{"compound": "Y₂CSe", "space_group": "R3̄m", "method": "HISS", "V/N [A^3/atom]": 20.0}
{"compound": "PdMoTi", "space_group": "P4/nmm", "method": "HSE", "incompressibility [GPa]": 190}
{"compound": "Sc₄La", "space_group": "I4/mmm", "system": "+1.2% uniaxial deformation along [001]", "method": "DFT-LDA", "average DOS within approximately ±0.2 eV of the Fermi level [states/eV per atom]": 1.863}
{"compound": "Mn2CoZn", "space_group": "P4mm", "system": "at 2.5 GPa", "method": "PET-OMat-S (machine-learned potential)", "softest optical mode frequency at q = 0 (negative if unstable) [cm^-1]": 182.2}
{"compound": "Al₂GaIn₃Sb₆", "space_group": "Pmm2", "method": "mBEEF", "remark": "doubtful: it includes the strain energy of another functional's geometry", "enthalpy of formation [eV/atom]": -0.21}
{"compound": "Ag3Zn", "space_group": "I4/mmm", "method": "PET-OMAD-S (machine-learned potential)", "V/N [A^3/atom]": 15.9}
{"compound": "Mg3Hf2ZrO9", "space_group": "Cmmm", "method": "HSE", "calculated band gap Eg [eV]": 2.40}
{"compound": "Cd₂ZnBeSeTe₃", "space_group": "Amm2", "method": "r²SCAN", "remark": "doubtful", "εs": 10.3}
{"compound": "Al₃GaInN₅", "space_group": "R3m", "method": "GGA-PBEsol", "calculated min. direct gap [eV]": 1.086}
{"compound": "Bi₃CuO₆", "space_group": "P2/m", "method": "GGA-PBEsol", "V/N [A^3/atom]": 14.3}
{"compound": "Mg2Y3Ag", "space_group": "P4/mmm", "method": "r²SCAN", "ρ0λ along c [10⁻¹⁶ Ω m²]": 16.39}
{"compound": "Cu₂NiRh", "space_group": "Pmm2", "method": "DFT-LDA", "net spin moment [μB per atom]": 0.00}
{"compound": "AuGeSiP₃", "space_group": "Cm", "method": "r²SCAN+rVV10", "average DOS within approximately ±0.2 eV of the Fermi level [states/eV per atom]": 0.094}
{"compound": "CaF2", "space_group": "Fm-3m", "system": "-2% uniaxial strain along [110]", "method": "HSE", "calculated min. direct gap [eV]": 9.726, "lab value": "unstrained CaF2 (fluorite, Fm-3m): smallest direct gap 11.7 eV (single crystal, Γ15-Γ1 interband transition, above exciton peak, reflection spectra)"}
{"compound": "ScGe₂SbS₅", "space_group": "Cm", "method": "optB88-vdW", "softest optical mode frequency at q = 0 (negative if unstable) [cm^-1]": -79.39}
{"compound": "Al₃NiCo₂", "space_group": "C2/m", "system": "biaxially strained by -3% in the (001) plane", "method": "HSE", "softest optical mode frequency at q = 0 (negative if unstable) [cm^-1]": 188.7}